DFT (r2SCAN) gives ordered AlAs0.5P0.5 (R-3m, #166) a bulk modulus K of 99 GPa.
DFT (LDA) predicts that ordered Sr0.5Ca0.5S (P4/mmm, #123) has a bulk modulus K of 62 GPa.
DFT (PBEsol) gives Al (Fm-3m) (at 5 GPa) a bulk modulus K of 104 GPa. As measured, Al (Fm-3m) at ambient pressure has a bulk modulus of 70 GPa (typical value).
DFT (PBEsol) gives bcc vanadium metal (at 3 GPa) a bulk modulus K of 209 GPa. Measurements on V (Im-3m) at ambient pressure find a bulk modulus of 156 GPa (polycrystal, 298 K).